{"compound": "amorphous InGaZnO4 with 6.9 OH groups/nm²", "system": "surface Ga atom (bonded to 5 O; 4.4 Å below the adsorbate-free surface's top heavy atom) beside intact adsorbed MgCp2, surface concentration Γ = 0.86 nm⁻²", "method": "r2SCAN ΔSCF on r2SCAN+rVV10 geometries", "remark": "its lab check passed, but had no case like this; one small patch, and a learned potential made the glass; the surface is metastable, as it has a lower form; partly dissociated, with a bond stretched by over 18%; its calibration, in a metal, may not carry over; a bond of the surface opens", "BE(Ga 2p3/2) relative to E_vac of the surface prior to adsorption (single-line experimental calibration) [eV]": 1121.96}